Simulation summary

According to GAM, a substitutional Cd impurity at the Au site ($\mathrm{Cd_{Au}}$) in monoclinic Al$_{2}$Au$_{2}$LaZn [C2/m, no. 12] (1 of 8 replaced) (remark: doubtful: it includes the strain energy of another functional's geometry) has an energy of substitution of 0.91 eV. According to DFT-HSE06, a neutral vacant F site ($\mathrm{Vac_{F}}$) in cubic F$_{3}$Lu [Pm-3m, no. 221] (supercell of 32 atoms) has an average displacement of first-nearest-neighbor atoms away from the defect site of -0.019 Å and a maximum host-atom displacement of 0.019 Å. According to HSE12s, rhombohedral CoNiSi$_{3}$Ta(11-20) [R3m, no. 160] (t$_{film}$ = 3.9 Å) has a theoretical band gap E$_{g}$ of 0.00 eV. At the optB88-vdW level, orthorhombic C$_{2}$NNa$_{2}$P [Pmm2, no. 25] shows a theoretical band gap E$_{g}$ of 2.31 eV. According to WC, rhombohedral HfMgO$_{3}$(10-11) [R-3, no. 148] (t$_{film}$ = 13.1 Å) (remark: doubtful: it includes the strain energy of another functional's geometry) has a γ$_{surf}$ of 1.70 J/m². At the r2SCAN+D3(BJ) level, As substituting for S (next to 1 Mg and 3 Zn) in MgZn2S2Se [Cm] (1 in 12) shows a theoretical largest gap near E$_{F}$ of 1.924 eV and a theoretical HOMO-LUMO energy gap ΔE$_{HL}$ of 0.520 eV. According to MACE-MPA-0 (machine-learned potential), YScIrNi [F-43m] has a lowest q = 0 optical phonon frequency ν$_{opt}$ (minus sign if imaginary) of 103.7 1/cm. According to MACE-MPA-0 (machine-learned potential), tetragonal rutile O$_{2}$V(001) (t$_{film}$ = 5.6 Å) has a γ$_{surf}$ of 1.13 J/m². At the SOGGA level, a substitutional As impurity at the Sb site ($\mathrm{As_{Sb}}$) (site 1 of 3) in hexagonal Sb$_{2}$Te [P-3m1, no. 164] (1 of 24 replaced) (remark: doubtful: it includes the strain energy of another functional's geometry) shows an energy of substitution of 0.11 eV. According to MS-B86bl, SrAgGe3 [I4mm] has an electronic density of states near the Fermi level (within about 0.2 eV) of 0.269 states/eV per atom. At the DFT-r2SCAN level, the (101) surface of ScCuOS [P4/nmm] (16.5 Å film) shows an E$_{vac}$ − E$_{VBM}$ of 4.50 eV. At the MS0 level, orthorhombic Cl$_{4}$Fr$_{3}$K [Cmmm, no. 65] shows an electron effective mass of 0.40 m0. At the DFT-PBEsol level, cubic InLi$_{2}$Ni(110) [F-43m, no. 216] (t$_{film}$ = 10.8 Å) shows a γ$_{surf}$ of 1.01 J/m². According to PET-OMAD-S (machine-learned potential), LaAuAs [P3m1] has a Voigt–Reuss–Hill shear modulus of 31.12 GPa, an E$_{VRH}$ of 83.23 GPa, an elastic stiffness constant C$_{11}$ of 149.4 GPa, an elastic stiffness constant C$_{12}$ of 75.39 GPa, an elastic stiffness constant C$_{13}$ of 70.31 GPa and an elastic stiffness constant C$_{33}$ of 82.93 GPa. According to DFT-PBEsol, trigonal C$_{6}$NbSi$_{3}$Ti$_{2}$ [P3m1, no. 156] has an electronic density of states near the Fermi level (within about 0.4 eV) of 0.254 states/eV per atom. At the PET-OMat-S (machine-learned potential) level, the (110) surface of Cs3BP2 [C2/c] (6.6 Å film) shows a γ$_{surf}$ of 0.15 J/m². At the DFT-HSE06 level, the (11-20) surface of In3GaAsSb3 [R3m] (11.2 Å film) shows a theoretical E$_{g}$^dir of 1.018 eV. According to DFT-HSE06, monoclinic SiY$_{2}$Zn [C2/m, no. 12] has an electronic density of states near the Fermi level (within about 0.4 eV) of 0.376 states/eV per atom. According to PET-OMat-S (machine-learned potential), Bi substituting for Sn in CaMgSn [P4/nmm] (1 in 8) has an energy of substitution of 0.07 eV. According to DFT-r2SCAN, monoclinic Co$_{2}$Nb$_{3}$Si$_{4}$Ta [C2, no. 5] has an average distance from Nb to its 15 nearest neighbors of 2.905 Å and an average distance from Ta to its 15 nearest neighbors of 2.904 Å. According to BLYP, orthorhombic Ag$_{7}$Ga$_{2}$Zn$_{2}$ [Imm2, no. 44] has an electronic density of states near the Fermi level (within about 0.4 eV) of 0.253 states/eV per atom. According to PET-OMAD-S (machine-learned potential), rhombohedral Ru$_{3}$Ta(0001) [R-3m, no. 166] (t$_{film}$ = 21.9 Å) has a γ$_{surf}$ of 2.52 J/m². At the MACE-MPA-0 (machine-learned potential) level, Y4CN [Imma] shows a lowest q = 0 optical phonon frequency ν$_{opt}$ (minus sign if imaginary) of 109.0 1/cm. At the DFT-r2SCAN level, As substituting for S (4-fold site) in YCuS2 [Pnma] (1 in 16) (remark: doubtful: the moment doesn't fit the electron count, so bands are partly filled on this k-mesh) shows a total magnetization of the cell of 0.778 μ_B and a largest on-site spin moment of 0.186 μ_B. At the DFT-r2SCAN level, rhombohedral RbSbTe$_{2}$ [R-3m, no. 166] shows a lattice parameter a of 4.508 Å and a c lattice constant of 25.73 Å. According to DFT-PBEsol, rhombohedral Co$_{3}$IrTi$_{2}$ [R-3m, no. 166] has a volume per atom of 12.7 A^3/atom. At the DFT-PBEsol level, Zn substituting for Ni (next to 1 Cr and 11 Ni) in CrNi8 [I4/mmm] (1 in 24) shows an electronic density of states near the Fermi level (within about 0.4 eV) of 1.496 states/eV per atom, a spin polarization ratio near the Fermi energy of -3.63 % and a largest on-site spin moment of 0.091 μ_B. At the DFT-r2SCAN level, cubic Ce$_{3}$S$_{8}$Sn [Pm-3m, no. 221] shows a volume per atom of 23.3 A^3/atom. At the DFT-PBEsol level, monoclinic CdFrI$_{3}$(001) [C2/m, no. 12] (t$_{film}$ = 6.1 Å) shows a theoretical E$_{g}$^dir of 3.217 eV. According to HSEsol, a (10-10) film of Ba$_{7}$CaSr$_{4}$ (slab thickness of about 12 Å, indexed in the ordered cell, Ba atoms nearest the surface replaced with K) has a theoretical band gap E$_{g}$ of 0.00 eV. At the DFT-PBEsol level, a neutral Bi-on-Pt antisite ($\mathrm{Bi_{Pt}}$) (site 4 of 4) in tetragonal BiPt$_{9}$Sn$_{2}$ [P4/mmm, no. 123] (24-atom simulation cell, with respect to the elemental phases) shows a defect formation enthalpy ΔH$_{f}$ of 1.88 eV. According to DFT-HSE06, a substitutional K impurity at the Sr site ($\mathrm{K_{Sr}}$) in monoclinic F$_{5}$SrZn [C2/c, no. 15] (1 of 4 replaced) (remark: doubtful: the average over energy may be far from the value at the Fermi level itself, and can even change the other way) has an electronic density of states near the Fermi level (within about 0.4 eV) of 0.386 states/eV per atom.